Crystal & Symmetry & System & measured & Theory & Remark & Highest Γ-point phonon frequency [cm^-1] \\
\hline
Sc6AsN5 & P31m & - & - & SevenNet-l3i5 (machine-learned potential) & without LO-TO splitting & 562 \\
Ni2MoGe2Si4 & C222 & - & - & PET-OMat-S (machine-learned potential) & without LO-TO splitting & 391 \\
rhombohedral CsRb2Au3Sb2 & No. 166 & - & - & PET-OMat-S (machine-learned potential) & without LO-TO splitting & 179 \\
CsIO3 & R3m & -0.8% biaxial strain in the (0001) plane & - & BLYP & without LO-TO splitting & 641 \\
cubic Cu3PS4 (copper thiophosphate) & No. 215 & - & Cu3PS4 (Pmn21): highest zone-centre phonon = 539 cm⁻¹ (298 K, A' mode, IR and Raman) & vdW-DF-cx & without LO-TO splitting & 422 \\
Hg3BeSTe3 & R3m & - & - & MACE-MPA-0 (machine-learned potential) & without LO-TO splitting & 439 \\
tetragonal Au2AgSb & No. 123 & - & - & DFT (PBEsol) & without LO-TO splitting & 131 \\
monoclinic C5H5FBrN & No. 11 & - & - & r2SCAN+D4 & without LO-TO splitting & 3254 \\